Simulation summary

Calculations on a-Si–Al–B–O–N (24.7 at.% Si, 11.3 at.% Al, 4.4 at.% B, 32.8 at.% O and 26.8 at.% N) with r²SCAN+rVV10 (remark: a learned potential made the glass) yield a mass per unit volume of 2.745 g/cm^3, an elastic modulus of 150 GPa, a ⟨CN_cation⟩ of 3.94, an average bond distance of 1.707 Å and a ΔE_f of -2.05 eV per atom.
Calculations on amorphous Nb59Zr41 oxide with r²SCAN+rVV10 (remark: a learned potential made the glass) yield a mass per unit volume of 4.814 g/cm^3, an elastic modulus of 96.1 GPa, a ⟨CN_cation⟩ of 6.01, an average bond distance of 2.041 Å and a ΔE_f of -3.15 eV per atom.
Calculations on a-Si–Ge–Ca–O (19.2 at.% Si, 12.3 at.% Ge, 2.7 at.% Ca and 65.8 at.% O) with r²SCAN+rVV10 (remark: a learned potential made the glass) yield a mass per unit volume of 2.926 g/cm^3, an elastic modulus of 58.6 GPa, a ⟨CN_cation⟩ of 4.21, an average bond distance of 1.760 Å and a ΔE_f of -2.54 eV per atom.
Calculations on a-AsSbSeS (atomic ratio As:Sb:Se:S = 40:18:29:13) with r²SCAN+rVV10 (remark: a learned potential made the glass) yield a mass per unit volume of 4.632 g/cm^3, an elastic modulus of 18.8 GPa, a ⟨CN⟩ of 2.61, an average bond distance of 2.508 Å and a ΔE_f of -0.0417 eV per atom.